Formula & Space group & Case & Theory & Remark & Result & measured \\
\hline
La3ScO6 & Ia-3 & - & DFT-r2SCAN & - & calculated direct gap E$_g$^dir 3.15 eV & - \\
Cu$_5$Pt$_7$ & Pmm2, No. 25 & - & Meep, on r²SCAN+rVV10 & - & wire-grid polarizer extinction ratio at 365 nm 24.1 dB; optical transmission through the wire-grid polarizer (WGP) at 365 nm 67 % & - \\
Sc2S3 & R-3 & - & DFT-r2SCAN & - & clamped-ion permittivity ε$_∞$ computed with the r2SCAN functional 7.05 & - \\
Mg2HgCdSe4 & I-42m & gap: HSE06, wavelength: 589, thickness: 500 & r²SCAN with spin-orbit coupling, by independent particles and with the shift to HSE06's gap, where absorption reaches 1 per μm & - & optical absorption edge (taken at α = 1 μm⁻¹, SOC included) 1.95 eV & - \\
Ga4SnSb2Te & I-4 & - & DFT-r2SCAN & - & calculated direct gap E$_g$^dir 0.29 eV & - \\
CuFeGa4O8 & I-4m2 & - & r²SCAN+U & the magnetic order is undecided & largest atomic magnetic moment 3.50 Bohr magnetons; saturation magnetisation μ_0M_s 0.40 T; absolute spin polarisation at the Fermi level 100 % & - \\
paratellurite (TeO$_2$) & - & - & DFT-HSE06 & - & lattice contribution to the a-axis thermal conductivity at room temperature (HSE06 + BTE) 3.10 W m⁻¹ K⁻¹; lattice contribution to the thermal conductivity along b at room temperature (Boltzmann transport, HSE06 hybrid functional) 3.10 W m⁻¹ K⁻¹; phonon thermal conductivity along c at room temperature from Boltzmann transport calculations with the HSE06 hybrid functional 3.27 W m⁻¹ K⁻¹; thermal-conductivity-weighted median phonon mean free path at room temperature from HSE06 BTE calculations 19.5 nm; isotropic average of κ$_l$ at room temperature in the absence of isotopic disorder (HSE06 Boltzmann transport calculation) 3.17 W m⁻¹ K⁻¹; proportion of heat-carrying phonon scattering due to 4-phonon interactions at room temperature (Peierls-Boltzmann equation, HSE06 hybrid functional) 7.8 % & thermal conductivity = 3 W/(m K) (paratellurite, in the basal plane), thermal conductivity = 3 W/(m K) (paratellurite, single crystal) \\
ScCu2 & I4/mmm & - & DFT-r2SCAN & - & ρ 6.42 g/cc; cohesive energy (E$_{coh}$) 4.18 eV per atom; Fermi-level density of states 0.364 per eV per atom & - \\
Pd4InGe & Pnma & (210) surface & DFT-r2SCAN & - & E$_{surf}$ 1.22 J m⁻² & - \\
rock-salt SnTe & Fm-3m, No. 225 & - & Meep, on r²SCAN with the gap of HSE06 & - & wire-grid polarizer extinction ratio at 193 nm 16.7 dB; optical transmission through the wire-grid polarizer (WGP) at 193 nm 26 % & - \\
antiperovskite Ti3InC & Pm-3m & - & DFT-r2SCAN & - & ρ 5.93 g/cc; formation energy with respect to competing phases -10 meV atom⁻¹; cohesive energy (E$_{coh}$) 5.46 eV per atom; Fermi-level density of states 0.63 per eV per atom & - \\
Al$_2$Ca$_3$P$_4$ & C2/c, No. 15 & - & G0W0@r²SCAN & - & minimum vertical band gap from one-shot GW with spin-orbit coupling 2.35 eV; calculated G₀W₀+SOC gap difference E$_g$(direct) − E$_g$(fundamental) 0.00 eV & - \\